Computed values

When orthorhombic Li<sub>4</sub>SiO<sub>4</sub> (Cmcm, No. 63) is calculated with DFT-r2SCAN, the electron effective mass m<sub>n</sub>* (density of states) is 0.63 m0, the N<sub>c</sub> at 300 K is 1.3e+19 cm^-3, the E<sub>CB2</sub> − E<sub>CB1</sub> is 1.85 eV, the effective mass of a hole (m*<sub>h</sub>) is 4.5 m0, the hole density-of-states effective mass is 6.0 m0 and the N<sub>V</sub> (300 K) is 3.7e+20 cm^-3.

When CsCuF3 (I4/mcm) is calculated with DFT-r2SCAN, the electron effective mass m<sub>n</sub>* (density of states) is 5.0 m0, the N<sub>c</sub> at 300 K is 2.8e+20 cm^-3, the energy of the next same-spin conduction band above the lowest conduction band is 0.03 eV, the effective mass of a hole (m*<sub>h</sub>) is 5.0 m0, the hole density-of-states effective mass is 5.4 m0 and the N<sub>V</sub> (300 K) is 3.1e+20 cm^-3.

We ran r2SCAN+rVV10 on rhombohedral BeK<sub>4</sub>As<sub>2</sub> (R-3m, No. 166) and found that its electron effective mass m<sub>n</sub>* (density of states) is 0.29 m0, its N<sub>c</sub> at 300 K is 3.9e+18 cm^-3, its E<sub>CB2</sub> − E<sub>CB1</sub> is 1.87 eV, its effective mass of a hole (m*<sub>h</sub>) is 4.6 m0, its hole density-of-states effective mass is 16 m0 and its N<sub>V</sub> (300 K) is 1.6e+21 cm^-3.

When hexagonal Gd2O2S (P-3m1) is calculated with DFT-r2SCAN, the electron effective mass m<sub>n</sub>* (density of states) is 1.3 m0, the N<sub>c</sub> at 300 K is 3.7e+19 cm^-3, the energy of the next same-spin conduction band above the lowest conduction band is 0.40 eV, the effective mass of a hole (m*<sub>h</sub>) is 1.3 m0, the hole density-of-states effective mass is 2.9 m0 and the N<sub>V</sub> (300 K) is 1.3e+20 cm^-3.

We ran DFT-r2SCAN on Li₃Ce₂AgSe₆ (#12) and found that its electron effective mass m<sub>n</sub>* (density of states) is 27 m0, its N<sub>c</sub> at 300 K is 3.5e+21 cm^-3, its E<sub>CB2</sub> − E<sub>CB1</sub> is 0.00 eV, its effective mass of a hole (m*<sub>h</sub>) is 1.6 m0, its hole density-of-states effective mass is 3.0 m0 and its N<sub>V</sub> (300 K) is 1.3e+20 cm^-3.

When triclinic C<sub>8</sub>H<sub>20</sub>Cl<sub>2</sub>N<sub>2</sub>O<sub>3</sub>Pt (P-1, No. 2) is calculated with r2SCAN+rVV10, the electron effective mass m<sub>n</sub>* (density of states) is 3.8 m0, the N<sub>c</sub> at 300 K is 1.8e+20 cm^-3, the E<sub>CB2</sub> − E<sub>CB1</sub> is 0.14 eV, the effective mass of a hole (m*<sub>h</sub>) is 23 m0, the hole density-of-states effective mass is 11 m0 and the N<sub>V</sub> (300 K) is 8.9e+20 cm^-3.

We ran r2SCAN+U on monoclinic RbMnS<sub>2</sub>O<sub>8</sub> (C2/m, No. 12) and found that its electron effective mass m<sub>n</sub>* (density of states) is 24 m0, its N<sub>c</sub> at 300 K is 3e+21 cm^-3, its energy of the next same-spin conduction band above the lowest conduction band is 2.31 eV, its effective mass of a hole (m*<sub>h</sub>) is 7.0 m0, its hole density-of-states effective mass is 8.6 m0 and its N<sub>V</sub> (300 K) is 6.3e+20 cm^-3.

We ran r2SCAN+rVV10 on trigonal InSrRbBr<sub>6</sub> (P-31c, No. 163) and found that its electron effective mass m<sub>n</sub>* (density of states) is 0.82 m0, its N<sub>c</sub> at 300 K is 1.9e+19 cm^-3, its E<sub>CB2</sub> − E<sub>CB1</sub> is 0.13 eV, its effective mass of a hole (m*<sub>h</sub>) is 10 m0, its hole density-of-states effective mass is 20 m0 and its N<sub>V</sub> (300 K) is 2.3e+21 cm^-3.